At the r2SCAN+SOC level, Ca2PdAu (Fm-3m) shows a mean density of states in a window of roughly ±0.2 eV centred on EF of 0.494 states/eV per atom and a mean Fermi speed of 6.230 10⁵ m/s. According to r²SCAN, Ba2PtCuZn6 (R-3m) has a mean density of states in a window of roughly ±0.2 eV centred on EF of 0.507 states/eV per atom. According to HISS, the (110) facet of AgCa₅ (P4/mmm, #123) (8.0 Å slab) has a work function of 2.82 eV. At the r²SCAN level, a substitutional C impurity at the N site (next to 3 Hf, 1 Sc and 2 Zr) in Hf₂N₄ScZr (P2/m, #10) (1 of 16 replaced) shows a mean density of states in a window of roughly ±0.4 eV centred on EF of 0.269 states/eV per atom. At the r²SCAN level, Fe₃Sc₂Si (P6₃/mmc, #194) shows a magnetization M of 0.87 Bohr magnetons per atom. According to PBEsol, the (100) facet of Cr₈N (P4₂/mnm, #136) (16.5 Å slab) has a work function of 4.96 eV. According to HSE06, the (112̄0) facet of AsBaPd (P6̄m2, #187) (10.8 Å slab) has a work function of 3.37 eV. At the HSE06 level, the (010) facet of IrRhW (P2₁/m, #11) (8.7 Å slab) shows a work function of 5.14 eV. At the HSE06 level, a (112̄0)-oriented film of CuGdO₂ (film thickness ~7 Å, plane indexed on the ordered lattice, Co replacing the outermost Gd atoms) shows an E_vac − E_VBM of 5.78 eV. At the r²SCAN level, the (110) facet of IrMnSnTi (F4̄3m, #216) (6.5 Å slab) (remark: doubtful) shows a work function of 4.35 eV. According to PBEsol, Ag₂BaInSe₄ (I4̄2m, #121) has a stiffness matrix element C33 of 49.54 GPa, a stiffness matrix element C44 of 13.78 GPa, a Poisson's ratio (Voigt–Reuss–Hill average) of 0.335, a speed of sound (longitudinal, polycrystalline) of 3.380 km s⁻¹, a S-wave velocity of the polycrystalline material of 1.685 km s⁻¹ and a Debye temperature from elastic wave velocities of 189.3 K. At the PBEsol level, the (010) facet of Pb₃S₂Se (P2₁/m, #11) (6.0 Å slab) shows an E_surf of 0.17 J m⁻².